Simulation summary

orthorhombic TbSeBr (space group Pmmn, orthorhombic) | r²SCAN+rVV10 | 5d-projected electron count per Tb site in the occupied bands 1.8 | 4p-projected electron count per Se site in the occupied bands 4.7 | occupied Se 4p band center relative to the valence band maximum -1.47 eV | 4p-projected electron count per Br site in the occupied bands 5.4 | occupied Br 4p band center relative to the valence band maximum -2.17 eV
RbSr(CO3)F (space group P-6m2) | DFT (r2SCAN) | 2p-projected electron count per F site in the occupied bands 5.8 | occupied F 2p band center relative to the valence band maximum -2.81 eV